Calculated properties

bare W(110), reaction aniline → NHPh* + H* (by N-H scission), 1.13 nm² cell, gas at 10 Pa by transition-state theory on r2SCAN+rVV10 (remark: this method missed its lab check on sticking probabilities; assumes that the H is carried off) → log10 of the site-normalized net reaction rate in s⁻¹ at 150 °C, with competing channels neglected 4.2, log10 of the site-normalized net reaction rate in s⁻¹ at 250 °C, with competing channels neglected 4.4, log10 of the site-normalized net reaction rate in s⁻¹ at 350 °C, with competing channels neglected 4.3, log10 of the site-normalized net reaction rate in s⁻¹ at 450 °C, with competing channels neglected 4.3
methyl-terminated amorphous SiO₂ with residual OH (2.8 Si-CH₃ and 1.4 OH per nm²), a model of SiOCH, reaction O-H* + Ta(NMe2)5 → O-Ta(NMe2)4* + HNMe2 (Ta(NMe2)5 = pentakis(dimethylamido)tantalum) at a full inhibitor layer of bis(dimethylamino)dimethylsilane (bound by SiMe2(NMe2)2 + H* → SiC4H12N* + C2H7N; 0.7 per nm²), in-plane cell area 1.45 nm², pressure of the gas 10 Pa by transition-state theory on ωB97M-V//r2SCAN+rVV10 (remark: not checked against measurements; from a constrained structure, not a true saddle; one patch of a glass that a learned potential made; the slab may have a lower form; with estimated vibrations) → log10 of the site-normalized net reaction rate in s⁻¹ at 150 °C, with competing channels neglected -5.0, log10 of the site-normalized net reaction rate in s⁻¹ at 250 °C, with competing channels neglected -4.4, log10 of the site-normalized net reaction rate in s⁻¹ at 350 °C, with competing channels neglected -4.0
amorphous HfO2 with 6.7 OH per nm², reaction [C2F3O2]* + HfCp(NMe2)3 → NMe2* + [C2F3O2]Hf(C5H5)(NMe2)2* (HfCp(NMe2)3 = (cyclopentadienyl)tris(dimethylamido)hafnium) at a full inhibitor layer of CF3COOH (bound by CF3COOH + OH* → C2O2F3* + H2O; 4.2 per nm²), 1.19 nm² cell, gas at 10 Pa by transition-state theory on ωB97M-V//r2SCAN+rVV10 (remark: not checked against measurements; an unconfirmed saddle; one patch of a glass that a learned potential made; the product can fall back, so it assumes a further step that takes 1 s; with estimated vibrations) → log10 of the site-normalized net reaction rate in s⁻¹ at 150 °C, with competing channels neglected -14.1, log10 of the site-normalized net reaction rate in s⁻¹ at 250 °C, with competing channels neglected -14.8, log10 of the site-normalized net reaction rate in s⁻¹ at 350 °C, with competing channels neglected -15.3
OH-terminated amorphous Al₂O₃ (7.2 OH nm⁻²), reaction O-H* + WCl5 → O-WCl4* + HCl at a full inhibitor layer of bis(dimethylamino)dimethylsilane (bound by SiMe2(NMe2)2 + H* → SiC4H12N* + C2H7N; 1.8 per nm²), in-plane cell area 1.11 nm², pressure of the gas 10 Pa by transition-state theory on optB88-vdW//r2SCAN+rVV10 (remark: not checked against measurements; from a constrained structure, not a true saddle; one patch of a glass that a learned potential made; the slab has a lower form; the top may be a constrained point on the way into the layer; with estimated vibrations) → log10 of the site-normalized net reaction rate in s⁻¹ at 250 °C, with competing channels neglected 2.3, log10 of the site-normalized net reaction rate in s⁻¹ at 400 °C, with competing channels neglected 1.6, log10 of the site-normalized net reaction rate in s⁻¹ at 550 °C, with competing channels neglected 1.2
amorphous Si3N4 with 4.3 NH2 and 4.3 NH per nm², reaction [C4H6O2]H* + RuO4 → [C4H6O2]ORuO2(OH)* at a full inhibitor layer of butanoic acid (bound by nPrCOOH + NH2* → C4H7O2* + NH3; 4.3 per nm²), less one molecule per cell,, 1.16 nm² cell, gas at 10 Pa by transition-state theory on r2SCAN+rVV10 (remark: not checked against measurements; its edge-sharing tetrahedra may be unusually reactive; one patch of a glass that a learned potential made; the slab has a lower form; with estimated vibrations) → log10 of the site-normalized net reaction rate in s⁻¹ at 150 °C, with competing channels neglected -6.0, log10 of the site-normalized net reaction rate in s⁻¹ at 250 °C, with competing channels neglected -4.7, log10 of the site-normalized net reaction rate in s⁻¹ at 350 °C, with competing channels neglected -4.0
TiN(111) with a full monolayer of O at the next-layer N lattice sites and 1/3 ML H bonded to O, reaction O-H* + HfCpCl3 → O-HfCl3* + CpH (HfCpCl3 = trichloro(cyclopentadienyl)hafnium), in-plane cell area 0.93 nm², pressure of the gas 10 Pa by transition-state theory on optB88-vdW//r2SCAN+rVV10 (remark: r2SCAN+rVV10 missed its lab check on sticking probabilities; with estimated vibrations) → log10 of the site-normalized net reaction rate in s⁻¹ at 150 °C, with competing channels neglected 0.0, log10 of the site-normalized net reaction rate in s⁻¹ at 250 °C, with competing channels neglected -0.4, log10 of the site-normalized net reaction rate in s⁻¹ at 350 °C, with competing channels neglected -0.6, log10 of the site-normalized net reaction rate in s⁻¹ at 450 °C, with competing channels neglected -0.8
Ru(0001) (clean surface), reaction [C5H9O2]* + HfCp(NMe2)3 → NMe2* + [C5H9O2]Hf(C5H5)(NMe2)2* (HfCp(NMe2)3 = (cyclopentadienyl)tris(dimethylamido)hafnium) at a full inhibitor layer of pivalic acid (bound by tBuCOOH → C5H9O2* + ½ H2; 3.8 per nm²), less one molecule per cell,, in-plane cell area 1.57 nm², pressure of the gas 10 Pa by transition-state theory on r2SCAN+rVV10 (remark: not checked against measurements; from a constrained structure, not a true saddle; the final products' energy is unknown; with estimated vibrations) → log10 of the site-normalized net reaction rate in s⁻¹ at 150 °C, with competing channels neglected -25.0, log10 of the site-normalized net reaction rate in s⁻¹ at 250 °C, with competing channels neglected -21.6, log10 of the site-normalized net reaction rate in s⁻¹ at 350 °C, with competing channels neglected -19.2